First-principles data

Calculations on the (1 0 0) Sr₃CaFe₄O₁₂ surface (Amm2, no. 38) (terminated by Sr₂O₂ over Fe₂O₃ and, on the other side, terminated by Fe₂O₃ over O) with r²SCAN yield an average surface energy of 1.17 J/m² and an average isotropic surface stress (positive = tensile) of 2.6 N/m.
Calculations on La vacancy in LaGeBO5 (P31) with r²SCAN with HSE06 band edges (remark: further charges may be stable) yield a ZPL position for electron capture by a center of charge -2 of 3.98 eV, a structural relaxation energy after a defect of charge -2 captures an electron of 1.63 eV, a mean energy of the phonons coupled to electron capture by a center of charge -2 of 103 meV, a lower-bound Huang-Rhys factor for capture of an electron by the defect with charge -2 of 15.8, a classical electron capture barrier ΔE_b (initial charge -2) of 0.85 eV and a PL peak position for radiative electron capture by the -2 charge state of 2.35 eV.
With HSE, we obtain for a pair made of a native O interstitial and an As substitutional on Si in low quartz (silicon dioxide) a defect magnetic moment μ in the q = +1 state of 0 μ_B, a defect magnetic moment μ in the q = 0 state of 1 μ_B and a defect magnetic moment μ in the q = -1 state of 0 μ_B.
With r²SCAN+rVV10 with HSE06 band edges, we obtain for interstitial Li in beta-tellurium(IV) oxide (remark: further charges may be stable) a (0/+) CTL above the VBM of 2.95 eV and a donor ionization energy (0/+) of 0.34 eV.
With r²SCAN with HSE06 band edges, we obtain for N on Si's site in CaMgSi (Pnma) (in the growth that favours it most) an energy of formation for net charge +1 with the electron chemical potential at the VBM of 1.72 eV, an energy of formation for net charge 0 with the electron chemical potential at the VBM of 1.80 eV and an energy of formation for net charge -1 with the electron chemical potential at the VBM of 2.36 eV.
Calculations on a Sn substitutional on In in AgIn₂SbTe₂ (Cmc2₁, no. 36) (under the most favorable growth conditions for the defect) with r²SCAN+rVV10 with HSE06 band edges yield a formation energy with the Fermi level at midgap of 0.73 eV.
With r²SCAN, we obtain for the (1 1 0) SrLa₃MgAlO₈ surface (Amm2, no. 38) (terminated by SrLa₃MgAlO₈ over SrLa₃MgAlO₈, from the bulk band edges) a conduction band minimum below the vacuum level of 1.2 eV.
With r²SCAN, we obtain for the (1 1 0) Zr₄Ir₂N surface (Fd3̄m, no. 227) (terminated by Zr₂Ir over ZrN) a work function φ of 3.6 eV.
With HSE, we obtain for a Co substitutional on Li in K₂LiAlP₂ (Ibam, no. 72) a (0/+) CTL above the VBM of 1.11 eV and a donor ionization energy (0/+) of 1.53 eV.
Calculations on Ba₃Ti₂O₇ (Fmm2, no. 42) with r²SCAN yield an E_form of -3.3 eV/atom.
Calculations on Ga on the Al site in ordered Ga₁.₅Al₀.₅O₃ (P1̄, no. 2) (under the most favorable growth conditions for the defect) with r²SCAN with HSE06 band edges yield a formation energy with the Fermi level at midgap of 0.12 eV.
With HSE, we obtain for a Br substitutional on Se in BaB₂Se₄ (Cccm, no. 66) (crystallographic site 8l, atomic coordinates 0.25, 0.89, 0) a (0/+) CTL above the VBM of 2.14 eV and a donor ionization energy (0/+) of 0.40 eV.
With r²SCAN with HSE06 band edges, we obtain for a Mn substitutional on Ir in BiGaIr₂S₆ (P2₁/m, no. 11) (site multiplicity 2, Wyckoff letter e, coordinates 0.25 0.25 0.75) (remark: further charges may be stable) a full width at half maximum of the emission band at 300 K for electron capture at charge 0 of 0.29 eV.
With r²SCAN+rVV10, we obtain for the (100) surface of Ba3BiO (Pm-3m) (ending in BaBi over Ba2O) a work function φ of 2.0 eV.
Calculations on a dilute B substitutional on Ge in LaRh₂Ge₂ (I4/mmm, no. 139) with r²SCAN (remark: with a chemical potential of -1.11 eV for the replaced atom) yield an impurity solution energy relative to its pure element of -0.18 eV.
With HSE, we obtain for N on O's site next to interstitial F in InGaZnO4 (P2/m) (an ordered alloy) (remark: N_O–F_i(+1) can rearrange into a lower defect; the host may rearrange around N_O–F_i(+1); N_O–F_i can rearrange into a lower defect; the host may rearrange around N_O(+2); F_i can rearrange into a lower defect) an E_b for N_O²⁺ + Fᵢ⁻ → (N_O-Fᵢ)⁺ (isolated defects minus complex) of 2.36 eV.
With r²SCAN with HSE06 band edges, we obtain for a Sb substitutional on Sn in Cu₆Zn₃Sn₃Se₄S₈ (Cm, no. 8) (2a site (0.0, 0, 0.51), most favorable growth conditions for the defect) an energy of formation for net charge +1 with the electron chemical potential at the VBM of 0.39 eV, an energy of formation for net charge 0 with the electron chemical potential at the VBM of 0.91 eV and an energy of formation for net charge -1 with the electron chemical potential at the VBM of 1.84 eV.
Calculations on a Li substitutional on Zn in double perovskite lanthanum zinc titanate with HSE yield a (−/+) CTL above the VBM of 0.48 eV and a (−/+) CTL below the CBM of 4.21 eV.
Calculations on the (0 0 1) orthorhombic calcium silicon nitride surface (terminated by N over CaSi, N, N, CaSi, N, N and CaSi) with r²SCAN yield a vertical relaxation of surface nitrogen (negative towards the centre of the slab) of -0.06 angstrom.
Calculations on the (1 1 0) Tl₂CdSnTe₄ surface (I4̄2m, no. 121) (terminated by half a plane of Tl over Te) with r²SCAN+rVV10 yield a mean of the two principal surface stresses (tension positive) of 0.1 N/m.
With r²SCAN, we obtain for the Al_Ge–Ge_Al double antisite in AlGeP (P3m1, no. 156) (charge: 0) a close anti-site pair energy of 1.22 eV.
Calculations on the Ba vacancy in BaTa₆O₁₆ (Amm2, no. 38) with r²SCAN with HSE06 band edges (remark: By its imaginary polar vibration the perfect crystal would distort at 0 K, and these numbers are for the undistorted form) yield a ZPL position for electron capture by a center of charge -1 of 3.33 eV, a structural relaxation energy after a defect of charge -1 captures an electron of 1.22 eV, a mean energy of the phonons coupled to electron capture by a center of charge -1 of 58 meV, a lower-bound Huang-Rhys factor for capture of an electron by the defect with charge -1 of 21.2, a classical electron capture barrier ΔE_b (initial charge -1) of 0.91 eV and a PL peak position for radiative electron capture by the -1 charge state of 2.11 eV.
With r²SCAN, we obtain for the (1 0 0) FeOSe surface (P2₁/c, no. 14) (terminated by Se over Fe) a γ_surf of 0.3 J/m².
Calculations on a randomly mixed alloy of Zn₀.₁₀₄Cd₀.₈₉₆S (P6₃mc, no. 186) with HSE yield a computed E_g of 2.3 eV.
Calculations on a dilute Ba solute in ZrTe (P-6m2) with r²SCAN (remark: it replaces Zr) yield a ΔH_soln (at solute saturation) of 3.60 eV and a solute misfit volume of 28.5 Å³ per solute atom.
Calculations on a randomly mixed alloy of Zn₀.₁₂₅Be₀.₈₇₅SiN₂ (Pna2₁, no. 33) with r²SCAN yield an E_mix of 20.1 meV atom⁻¹, a mixing enthalpy interaction parameter of 0.735 eV per shared site, a density ρ of 3.49 g cm⁻³ and an excess volume relative to Vegard's law of 0.3 %.
With r²SCAN+rVV10 with HSE06 band edges, we obtain for interstitial H in Ge2TeSe (R3m) (in the growth that favours it most) a formation energy with the Fermi level at midgap of 0.68 eV.
With HSE, we obtain for a F substitutional on S in AgCuCdSiS₄ (I4̄, no. 82) a (0/+) CTL above the VBM of 1.90 eV, a donor ionization energy (0/+) of 0.22 eV, an acceptor ionization energy (−/0) of 2.08 eV and a (−/0) CTL below the CBM of 0.03 eV.
Calculations on a Cr substitutional on Cu in orthorhombic copper cadmium germanium sulfide with r²SCAN with HSE06 band edges yield an unpaired-electron count n_unp at a net charge of +1 of 4 and an unpaired-electron count n_unp at a net charge of 0 of 5.
With r²SCAN, we obtain for the (100) surface of SrSe2O5 (P-1) (ending in O over O and 2 Se) a vertical relaxation of surface oxygen (negative towards the centre of the slab) of 0.04 angstrom.
Calculations on the (012) surface of C20H28N8Na2NiO6 (P-1) (ending in N (out of NH) over H (out of 3 H), C (out of C2O), H (out of CNH), CN (out of C2NH2), H (out of CH), C (out of CH), CH2 (out of C2NH2), OH, CN (out of CNH), CO (out of C2O), 2 H (out of 3 H), Na, H (out of NH) and C, from the bulk band edges) with r²SCAN+rVV10 yield a conduction band minimum below the vacuum level of 2.2 eV.
With r²SCAN+rVV10, we obtain for BaRh (P6₃/mmc, no. 194) a volume per atom of 35 Å³/atom.